Within r2SCAN+rVV10, trigonal KCaScCl6 (space group P-31c) is found to have an electron density of states mass of 31 m_e, an effective density of conduction states at 300 K of 4.4e+21 per cm³, a distance to the next conduction band of 0.00 eV, a hole mass of 7.2 m_e, a hole density of states mass of 14 m_e and an effective density of valence states at 300 K of 1.3e+21 per cm³.

Cs2KAt3 (space group P-3m1) was studied in r2SCAN+rVV10, where its electron density of states mass equals 0.29 m_e, its effective density of conduction states at 300 K equals 4e+18 per cm³, its distance to the next conduction band equals 1.20 eV, its hole mass equals 2.8 m_e, its hole density of states mass equals 3.9 m_e and its effective density of valence states at 300 K equals 1.9e+20 per cm³.

Na3NdAc2Se6 (space group C2/m) was studied in r2SCAN+rVV10, where its electron density of states mass equals 1.1 m_e, its effective density of conduction states at 300 K equals 2.7e+19 per cm³, its distance to the next conduction band equals 0.45 eV, its hole mass equals 1.4 m_e, its hole density of states mass equals 3.5 m_e and its effective density of valence states at 300 K equals 1.6e+20 per cm³.

triclinic C14H12Br2O2 (space group P-1) was studied in r2SCAN+rVV10, where its electron density of states mass equals 9.3 m_e, its effective density of conduction states at 300 K equals 7.1e+20 per cm³, its distance to the next conduction band equals 0.14 eV, its hole mass equals 4.8 m_e, its hole density of states mass equals 4.8 m_e and its effective density of valence states at 300 K equals 2.6e+20 per cm³.